Formula & Symmetry & System & expt. & Method & Remark & Calculated band gap E$_{g}$ [eV] \\
\hline
monoclinic Cd$_{3}$In$_{2}$SnO$_{8}$ & Cm, No. 8 & +1.6% biaxial strain in the (010) plane & - & HSEsol & - & 1.47 \\
tetragonal CoFe$_{3}$ & P4/mmm, No. 123 & +0.75% biaxial strain in the (001) plane & - & DFT-LDA & - & 0.00 \\
berlinite (AlPO4) & P3121 & +0.8% biaxial strain in the (0001) plane & unstrained AlPO4 (phase not stated): optical gap = 8.1 eV & PBE0@PBE & - & 8.34 \\
cubic RbAgSe & F$\bar{4}$3m, No. 216 & - & - & PBE0 & - & 1.81 \\
orthorhombic MoPt$_{2}$Si$_{3}$ & Pmc2$_{1}$, No. 26 & +3% uniaxial strain along [100] & - & LAK & - & 0.00 \\
anatase titanium(IV) oxide & - & - & band gap = 3.2 eV (anatase, bulk) & HSEsol & - & 3.51 \\
monoclinic Ti$_{2}$CuAl$_{3}$ & Cm, No. 8 & -1.5% biaxial strain in the (010) plane & - & r2SCAN meta-GGA & - & 0.00 \\
palmierite-type Sr$_{3}$P$_{2}$O$_{8}$ & - & +0.8% biaxial strain in the (0001) plane & - & PBE0@PBE & - & 8.49 \\
tetragonal PbAl$_{2}$ZrO$_{6}$ & P4/mmm, No. 123 & - & - & SCAN & - & 2.16 \\
tetragonal Cs$_{2}$AuPI$_{6}$ & P4/mmm, No. 123 & - & - & r²SCAN+D3(BJ) & - & 0.00 \\
rhombohedral CsGeBr3 & R3m & on the lattice of CsGeCl3 & - & DFT (PBE) & - & 0.67 \\
ZrTaGe2 & Pmm2 & - & - & r2SCAN meta-GGA & - & 0.00 \\
fluorite-type PtGa2 & Fm-3m & +0.8% biaxial strain in the (001) plane & unstrained PtGa2 (CaF2 type, Fm-3m): band gap = 0 eV (a metal, no gap) & vdW-DF-cx & - & 0.00 \\
InGaAsSb & I-4m2 & - & - & optB88-vdW & - & 0.00 \\
trigonal NiCo$_{2}$SiGe & P3m1, No. 156 & +6.75% shear strain between [11-20] and [0001] & - & DFT (PBEsol) & - & 0.00 \\
hexagonal tripotassium bismuthide & P6$_{3}$/mmc, No. 194 & - & - & PBE+D3 & doubtful: the gap is so narrow that the bands may be crossed or inverted & 0.04 \\